{"compound": "Ga₂Al₂P₃As", "space_group": "Pm", "system": "+1.2% biaxial strain in the (100) plane", "method": "PBEsol", "remark": "without LO-TO splitting", "top zone-centre optical mode [cm-1]": 418}